With VASP (PBE+U), we obtain for the Ag(100)/MgO/NiO stack strained by +2% a Φ of 3.82 eV, an ordering energy E_ord of 40.3 meV and a work of separation of 0.371 J/m2.

With HSE06 hybrid DFT, we obtain for RbTmO2 (R-3m) (remark: 4f levels left out) a computed E_g (direct) of 5.36 eV.

Calculations on Na2Y3Au4 (I4/mmm) with r²SCAN+rVV10 yield a computed band gap of 0.00 eV.

With HSE06 hybrid DFT, we obtain for LaPoI (P21/c) a computed E_g (direct) of 2.27 eV.

Calculations on the LiGaSi (110) surface (F-43m) with r²SCAN+rVV10 yield a surface energy of 0.94 J/m2.

Calculations on BeInF5 (C2/c) with r²SCAN+rVV10 yield a ρ_calc of 3.71 g/cc, an energy above the lowest-energy combination of other phases of 30 meV/atom and a cohesion energy of 4.67 eV per atom.

With r²SCAN+rVV10, we obtain for CaZnSe2 (P-4m2) a computed band gap of 0.69 eV.

With r²SCAN+rVV10, we obtain for the (110) surface of rutile GeO2 (P42/mnm) a surface energy of 1.46 J/m2.